Simulation summary

Within r2SCAN+U, V7NbF16 (Immm, no. 71) is found to have a mean atomic volume of 13 Å3/atom.

Sr8Bi12O25 (Pmm2) was studied in r2SCANh, where its mean atomic volume equals 18 Å3/atom.

NiPd2Si3 (P21/c) was studied in r²SCAN, where its mean atomic volume equals 14 Å3/atom.

Within r²SCAN, Mg32Cs8Sb3As21 (P4mm, no. 99) is found to have a mean atomic volume of 28 Å3/atom.

Be2ZnHgTe4 (P2221, no. 17) was studied in r2SCAN+rVV10, where its mean atomic volume equals 26 Å3/atom.

Within r²SCAN, Al8GaCu3O15 (P1, no. 1) is found to have a mean atomic volume of 10 Å3/atom.

PbTaZr2LuC3 (P63mc, no. 186) was studied in r²SCAN, where its mean atomic volume equals 16 Å3/atom.

Within r²SCAN, Ta3NbPbB4 (Immm) is found to have a mean atomic volume of 13 Å3/atom.

Within HSE, Be2SeS (P63mc, no. 186) is found to have a mean atomic volume of 16 Å3/atom.

Within r²SCAN, Pd2Ti3Te (I4/mmm, no. 139) is found to have a mean atomic volume of 20 Å3/atom.

Within r2SCAN+rVV10, Al15GeTe8S16 (Cm, no. 8) is found to have a mean atomic volume of 25 Å3/atom.

CuNiGeAs (R-3m, no. 166) was studied in r2SCAN+rVV10, where its mean atomic volume equals 15 Å3/atom.